DFT results

InGa5Sb6 (P3m1); HSE; conduction-band effective mass: 0.03 mₑ
CaSr3S4 (P4/mmm); r²SCAN (remark: doubtful); conduction-band effective mass: 0.42 mₑ
Ag2GaAlO4 (Pnnm); r²SCAN; conduction-band effective mass: 0.42 mₑ
AgIn4AlSe8 (P-42m, tetragonal); HSE; conduction-band effective mass: 0.17 mₑ
HgGePAs (I212121); MGGAC; conduction-band effective mass: 0.06 mₑ
GaTaO4 (Cmmm); LDA; conduction-band effective mass: 0.59 mₑ
Cs2KMoBr3F3 (Fmm2, orthorhombic); GGA-PBEsol (remark: doubtful); conduction-band effective mass: 2.29 mₑ
Lu2VAsO8 (I-4m2, tetragonal); mBEEF; conduction-band effective mass: 2.36 mₑ
Zn2HgAsI3 (Pm, monoclinic); r2SCAN+D3(BJ); conduction-band effective mass: 0.17 mₑ
ZrSn2S6 (R-3); r²SCAN; conduction-band effective mass: 0.52 mₑ
Cd6Te5Se (P31m, trigonal); r²SCAN; conduction-band effective mass: 0.10 mₑ
CsMgAs (C2/m, monoclinic); LDA; conduction-band effective mass: 0.10 mₑ
Li2SiF6 (lithium fluorosilicate) (P-31m, trigonal); GGA-PBEsol; conduction-band effective mass: 0.70 mₑ
Ba2SrMg2P4 (C2/m, monoclinic); GAM; conduction-band effective mass: 0.42 mₑ
H4SnP2F2 (C2/m); HSE06+D3(BJ); conduction-band effective mass: 0.29 mₑ
Mg4GeSe3S2 (Cm, monoclinic); TASK; conduction-band effective mass: 0.14 mₑ
NaSc2BiO6 (R3); LDA; conduction-band effective mass: 0.66 mₑ
ordered Ba0.5Sr2.5SiO5 (Fmm2, orthorhombic); SG4; conduction-band effective mass: 0.41 mₑ
Li2CdSnTeSe3 (Cm, monoclinic); HISS; conduction-band effective mass: 0.20 mₑ
ordered Na1.25Li0.75O (P-43m, cubic); PBEsol+D3(BJ); conduction-band effective mass: 0.41 mₑ
ordered Mg0.4Zn0.6Se0.6Te0.2S0.2 (Cm, monoclinic); r²SCAN; conduction-band effective mass: 0.17 mₑ
Li2ZnGeTe2Se2 (P1, triclinic); r²SCAN (remark: doubtful); conduction-band effective mass: 0.70 mₑ
In2Ga2AlAs5 (I-4m2); HSE; conduction-band effective mass: 0.06 mₑ
ordered Rb0.5Li2.5H2At (C222, orthorhombic); r²SCAN; conduction-band effective mass: 0.82 mₑ
CsK2F3 (P-3m1, trigonal); N12; conduction-band effective mass: 0.49 mₑ
ordered In0.5Ga0.5BN2 (I-42m, tetragonal); GGA-PBEsol; conduction-band effective mass: 0.28 mₑ
NaIrS2 (R3m); mBJ; conduction-band effective mass: 0.53 mₑ
ordered Cd0.5Mg0.5Se0.25Te0.75 (R3m, rhombohedral); r²SCAN; conduction-band effective mass: 0.15 mₑ
CaMn3O6 (R3, rhombohedral); GGA-PBEsol; conduction-band effective mass: 1.79 mₑ
Ga4BP5 (I-4m2); AM05; conduction-band effective mass: 0.35 mₑ
ordered Cd0.8Mg0.2S0.8Te0.2 (I-4m2, tetragonal); GGA-PBEsol; conduction-band effective mass: 0.12 mₑ
Sr3La3P3Te2Se (Cm, monoclinic); GGA-PBEsol (remark: doubtful); conduction-band effective mass: 0.36 mₑ